{"compound": "tetragonal ordered TlIn0.5Ga0.5Te2", "space_group": "I-42m", "method": "r²SCAN+rVV10 shifted to the HSE06 gap", "theoretical onset–gap separation (E_onset − E_gap) [eV]": 0.54, "direct absorption onset at α = 10 μm⁻¹ [eV]": 2.11, "589 nm absorption coefficient due to k-conserving transitions [per μm]": 9.8, "η_max of an ideal 0.5 μm thick solar cell (direct transitions only) [%]": 17.5}
{"compound": "cubic Cu3ZnFe4O12", "space_group": "Im-3", "method": "HSE06", "theoretical band gap [eV]": 0.0}
{"compound": "Ni5ZnAl6", "space_group": "Cmmm", "method": "r²SCAN", "average QTAIM charge of Ni [e]": -1.91, "average QTAIM charge of Zn [e]": -1.05, "average QTAIM charge of Al [e]": 1.77}
{"compound": "BaBiBS4", "space_group": "C2/m", "method": "r²SCAN", "electron DOS mass mde [mₑ]": 4.8, "effective DOS Nc (T = 300 K) [cm^-3]": 2.6e+20, "energy separation to the next conduction band [eV]": 0.07, "effective mass of a hole (m*h) [mₑ]": 1.1, "hole density-of-states effective mass [mₑ]": 1.5, "effective valence band density of states (300 K) [cm^-3]": 4.4e+19}